DFT results

Task: estimate the PBEsol result for rhombohedral RbScSSe (space group #160).
Answer: B$_{0}$ 48 GPa

Task: estimate the HSE06 result for Hg2Zn4SeTe5 (space group P3m1).
Answer: electron band mass 0.07 m0

Q: What does GFN1-xTB (tight binding) give for orthorhombic TiSSe (space group #24) (remark: doubtful: it relaxed to a cell whose proportions differ from the given one's by over 8%)?
A: The hole effective mass m$_{h}$* harmonically averaged over directions is 3.203 m0.

Q: What does HSEsol give for orthorhombic FeCo$_{4}$Pt$_{6}$Ni (space group #25)?
A: The computed bandgap is 0.00 eV.